Computed values

r2SCAN+U run on Li5Fe3F12 (P1) finished: volume = 10 Å³ per atom
r2SCAN meta-GGA run on BaThI6 (R3) finished: density = 4.38 g/cm³, energy above competing phases = 34 meV/atom, cohesive energy = 3.58 eV/atom